* hydroxylated monoclinic HfO2(-111), with 2.3 terminal OH and 2.3 bridging OH per nm², surface O atom (bonded to Hf, and to Hf of the adsorbate; level with the adsorbate-free surface's top heavy atom) beside the adsorbed product of the step O-H* + (O)2Hf(NEtMe)2* → (O)3Hf(NEtMe)* + HNEtMe (earlier: Hf(NEtMe)4 binds at O-H and loses NEtMe as HNEtMe, then the grafted group loses NEtMe as HNEtMe to another O-H), coverage 0.76 per nm²: r2SCAN on r2SCAN+rVV10 geometries (remark: the product may have lower forms) ground-state Bader charge of O -1.22 e, final-state Bader charge of O, including the core-hole charge -0.73 e
* non-crystalline Al2O3 carrying 7.2 OH per nm² of surface, surface O atom (bonded to 2 Al; 4.9 Å below the adsorbate-free surface's top heavy atom) beside reacted CF2 (turned into CH2F2O (with H2O from the slab, with no bond to the surface)), coverage 0.90 per nm²: r2SCAN on r2SCAN+rVV10 geometries (remark: one small patch, and a learned potential made the glass; the surface is metastable, as it has a lower form; other products may be lower) ground-state Bader charge of O -1.63 e, final-state Bader charge of O, including the core-hole charge -0.91 e
* (101) face of alpha-cristobalite SiO2 carrying 4.9 hydroxyls per square nanometre as single silanols, surface O atom (bonded to H and Si, and to In of the adsorbate; donating an H bond to Cl; 0.1 Å above the adsorbate-free surface's top heavy atom) beside the adsorbed product of the step In-O-H* + HfCl4 → In-O-HfCl3* + HCl (earlier: InMe3 binds at O-H and loses Me as CH4, then H2O replaces the grafted group's Me with OH, releasing CH4 (twice)), coverage 0.61 per nm²: r2SCAN on r2SCAN+rVV10 geometries (remark: the product may have lower forms) ground-state Bader charge of O -1.46 e, final-state Bader charge of O, including the core-hole charge -0.89 e